DFT results

Compound & Symmetry & System & Theory & Remark & Result \\
\hline
α-quartz silicon(IV) oxide & P3221 & silicon-site silver, charge -2, spin 1/2, about C2 symmetry, nucleus: O with 2 Si at 1.59 to 1.64 Å, 4.67 Å from the atom with the most spin, mean of 2 alike & r²SCAN on HSE06 geometries & in a test radical the isotropic part was over 25% off the all-electron value & isotropic ¹⁷O hyperfine coupling a -4.48 MHz; axial ¹⁷O hyperfine coupling b (A∥ = a + 2b) -0.70 MHz \\
bare Ru(0001) & - & surface Ru atom (bonded to 9 Ru, and to F of the adsorbate; level with the adsorbate-free surface's top heavy atom; one of 6 alike) beside reacted XeF2 (split into Xe (on Ru) and 2 × F (on Ru)), coverage 0.99 per nm² & r²SCAN+rVV10 & other products may be lower & shortest bond length Ru-Ru 2.57 Å; longest bond length Ru-Ru 2.74 Å; bond length Ru-F (to the adsorbate) 2.26 Å \\
RhSi & Pnma & (100) surface, outer planes as cut: Si/Si/Rh/Rh at depths of 0.0/0.7/1.7/1.8 Å, axes: 5.6 × 3.1 × 6.4 Å & optB88-vdW//rev-vdW-DF2 & not checked against measurements & surface energy (at mid-range chemical potentials) 2.30 J/m2 \\
otherwise clean Si(001)-2×1, with one C atom in the nearest like top site that isn't bonded to the site & - & reaction BH2* → BH* + H* (decomposition of an adsorbed fragment; the group's H moves to a surface Si atom that is three or more bonds from its site, and its B atom bonds to a surface Si atom that is bonded to its site) at the two atoms of one dimer (Si-BH2 and Si-H), 2.36 nm² cell & r²SCAN+rVV10 & the reference surface relaxed to a lower form; the surface rearranged as it relaxed & H-Si distance at the transition state (a bond that the reaction forms) 1.65 Å; B-Si distance at the transition state (a bond that the reaction forms) 2.00 Å; B-H distance at the transition state (a bond that the reaction breaks) 1.91 Å; lower bound on the transition state's imaginary frequency 689 cm-1 \\
the reaction SiHN(CH3)2* → N(CH3)2* + SiH* on Mo(321) & - & - & rev-vdW-DF2 & this method missed its lab check; further bonds break past the saddle & activation barrier from the adsorbed reactant 0.26 eV \\
ZnO (P63mc) with Sb on 2.78% of the Zn sites (1.2×10²¹ cm⁻³) & - & periodic array of neutral dopants, at the undoped r2SCAN lattice, site symmetry 3m, no spin-orbit coupling & LAK on r²SCAN geometries & the same calculation in HSE06 missed its lab check; another form is close in energy, and other methods may prefer it & optical effective mass along c (undoped host with as many electrons in rigid bands) 0.458 m_e; optical effective mass perpendicular to c (undoped host with as many electrons in rigid bands) 0.475 m_e \\
bare Si(100), with buckled dimers (p(2×2)) & - & N atom (bonded to 2 C, and to Si of the surface) of intact adsorbed pyridine, coverage 0.85 per nm² & r²SCAN on r²SCAN+rVV10 geometries & less sure, as electrons probably drifted into a level that the hole pulls down & Bader charge of N (with the core hole, counting its charge) -1.35 e; adsorbate's gain of Bader electrons with the core hole (which overstates the charge transfer) 0.52 \\
InGaZnO4 with an amorphous structure & - & Zn atom (neighbours O at 1.97, 1.99, 2.02, 2.23 and 2.33 Å; nearest metal Zn at 2.78 Å; 3.89 Å from the defect) at interstitial H (charge +1; as a hydroxyl; nearest metals Ga at 2.3 Å, Ga at 2.4 Å, Zn at 2.6 Å, Zn at 2.6 Å and Ga at 2.9 Å) & LAK on r²SCAN geometries & such values missed their lab check; a learned potential made the glass & quadrupole coupling C_Q of ⁶⁷Zn 18.2 MHz; field-gradient asymmetry η 0.04 \\
bixbyite diindium trioxide & Ia-3 & complex of oxygen-site nitrogen and oxygen-site nitrogen, charge +3, spin 1/2, about C1 symmetry, nucleus: N with 1 N at 1.18 Å and 2 In at 2.34 to 2.45 Å, part of the defect, 1.18 Å from the atom with the most spin & r²SCAN on HSE06 geometries & in a test radical the isotropic part was over 25% off the all-electron value & isotropic ¹⁴N hyperfine coupling a 15.9 MHz; axial ¹⁴N hyperfine coupling b (A∥ = a + 2b) 22.8 MHz \\
clean Nb(110) surface & - & etch step HBr(g) → Br (on 4 Nb) + H (on 3 Nb) (HBr breaking its H-Br bond), 1.23 nm² slab cell & r²SCAN+rVV10 & not checked against measurements; no saddle was found & activation barrier (from the start of the path) 0.00 eV \\
bare W(110) & - & reaction AlCl3 → AlCl2* + Cl* at a full inhibitor layer of butanethiol (bound by BuSH → C4H9* + S* + ½ H2; 2.7 per nm²), 1.48 nm² cell & r²SCAN+rVV10 & not checked against measurements; an unconfirmed saddle; the inhibitors move aside, over an unknown barrier & transition-state energy (relative to the separated reactants) -1.49 eV; activation barrier (from the adsorbed state) 0.35 eV \\
bare monoclinic HfO2(001) & - & C atom (in C2H3O; bonded to 3 H and C) of reacted acetic acid (split into C2H3O (on Hf and O) and OH (on Hf)), coverage 0.95 per nm² & r²SCAN on r²SCAN+rVV10 geometries & the surface is metastable, as it has a lower form; other products may be lower & Bader charge of C (ground state) -0.03 e; Bader charge of C (with the core hole, counting its charge) -1.10 e; adsorbate's gain of Bader electrons with the core hole (which overstates the charge transfer) 0.21 \\